DFT results

La3NbO7 (space group C222_1) / r²SCAN / shortest Nb–O bond length: 1.95 Å / shortest La–O bond length: 2.34 Å
SnB2S4 (space group Cccm) / r²SCAN / shortest B–S bond length: 1.92 Å / shortest Sn–S bond length: 3.02 Å
VS (vanadium(II) sulfide) (space group P6_3/mmc) / r²SCAN / shortest V–S bond length: 2.50 Å
CdAlAsSe (space group R3m) / r2SCAN+rVV10 / shortest Al–Se bond length: 2.42 Å / shortest Al–As bond length: 2.48 Å / shortest Cd–As bond length: 2.59 Å
CaZn2Si2O7·H2O (space group Aea2) / r²SCAN / shortest H–O bond length: 0.98 Å / shortest Si–O bond length: 1.61 Å / shortest Zn–O bond length: 1.94 Å / shortest Ca–O bond length: 2.29 Å
In2MoO6 (space group P4_2/mnm) / r²SCAN / shortest Mo–O bond length: 1.92 Å / shortest In–O bond length: 2.13 Å
La3BiSn4O14 (space group R-3m) / r²SCAN / shortest Sn–O bond length: 2.07 Å / shortest Bi–O bond length: 2.29 Å / shortest La–O bond length: 2.33 Å
CaPd3O4 (space group Pm-3n) / r²SCAN / shortest Pd–O bond length: 2.04 Å / shortest Ca–O bond length: 2.49 Å
YPS (space group Pnma) / r²SCAN / P–P nearest-neighbor distance: 2.24 Å / shortest Y–S bond length: 2.74 Å
LiHSeO3 (lithium hydrogen selenite) (space group P2_12_12_1) / r²SCAN / shortest H–O bond length: 1.01 Å / shortest Se–O bond length: 1.66 Å / shortest Li–O bond length: 1.91 Å
delafossite copper tantalum nitride / r²SCAN / shortest Cu–N bond length: 1.85 Å / shortest Ta–N bond length: 2.10 Å
ZnInGaSe4 (space group I-4) / r2SCAN+rVV10 / shortest Ga–Se bond length: 2.42 Å / shortest Zn–Se bond length: 2.47 Å / shortest In–Se bond length: 2.59 Å